* hydroxylated MgO(111), with 13.1 bridging OH per nm², recoil ejection of H from the surface, kick along the outward normal to the H atom, which has 1 H-O bond to the surface and is outermost, 0.91 nm² cell at 0 K: RPBE on r²SCAN geometries (remark: not checked against measurements) frozen-atom removal energy (to take neutral H far away with every atom frozen) 5.20 eV
* P-for-Si substitution in the near-interface region of SiO2 on polar-oriented 4H-SiC, 0.8 Å into the 4H-SiC from interface 1, the Si face, (0001), of 4H-SiC against SiO2: DFT-r2SCAN (remark: one site in one model; the same calculation in HSE06 missed its lab check) transition level above valence band of 4H-SiC (+1/-1) 2.33 eV
* glassy SiO_x at x = 1.5 (Si44O66 structural model), one Ar atom, at one cell's lowest site, centred 3.1 Å from the nearest atom of the undisturbed glass, closest contact Ar to O 3.13 Å: r²SCAN+rVV10 (remark: not checked against measurements; the glass is a bond-switching model) solution energy (from the free gas, negative if bound) -0.26 eV, zero-point correction to the solution energy 0.01 eV
* Si(100)-(2×1), with one NH2 and one H on each dimer, and every NH2 on the same side of the row, reaction N-H* + SiH2(NEt2)2 → N-SiH2(NEt2)* + HNEt2 (first ligand exchange), 1.18 nm² cell: r²SCAN+rVV10 change in the cell's outward dipole (after the step, with any gaseous product gone, from the surface before the step) -0.09 e Å
* adsorbate-free Pt(111), surface Pt atom (bonded to 9 Pt, and to C of the adsorbate; 0.2 Å above the adsorbate-free surface's top heavy atom; one of 3 alike) beside intact adsorbed Mo(CO)6, coverage 0.94 per nm²: PBEsol ΔSCF on r²SCAN+rVV10 geometries (remark: its lab check passed, but had no case like this; at best metastable, as a reacted form is lower) core-level Pt 4f7/2 binding energy (from the Fermi level, calibrated to one measured line) 71.72 eV, core-level Pt 4f7/2 binding-energy shift (relative to the substrate's own line) 0.66 eV
* m-HfO2, complex of O-site N and Hf-site Ca (N_O–Ca_Hf), charge +1, spin 1, on the O site with 3 Hf at a mean 2.08 Å, about C1 symmetry, nucleus: Hf with 7 O at 2.03 to 2.36 Å, 3.13 Å from the atom with the most spin: PBEsol on HSE06 geometries net spin on the atom (in its Voronoi cell) 0.018 electrons
* amorphous mixed oxide of indium, gallium and zinc in the atomic proportions 1:3:6, O atom (bonded to 1 In, 1 Ga and 1 Zn; 2.85 Å from the defect) at an O vacancy holding one H (charge +1; as H on metal; the missing O was bonded to 1 Ga and 3 Zn; nearest metals Zn at 1.8 Å, Zn at 1.8 Å, Zn at 2.7 Å, Zn at 2.9 Å and Ga at 2.9 Å): LAK on r²SCAN geometries (remark: such values missed their lab check; a learned potential made the glass; includes a lasting rearrangement of the glass) quadrupole coupling C_Q of ¹⁷O 5.50 MHz
* alpha-Al2O3 (R-3c), Ga on Al's site next to Ge on Al's site, charge 0, spin 1/2, about C3 symmetry, nucleus: Al with 6 O at 1.84 to 1.99 Å, 3.47 Å from the atom with the most spin, mean of 3 alike: r²SCAN on HSE06 geometries (remark: this charge is never the stable one; the isotropic part lacks core polarization) isotropic ²⁷Al hyperfine coupling a 3.63 MHz, axial ²⁷Al hyperfine coupling b (A∥ = a + 2b) 0.71 MHz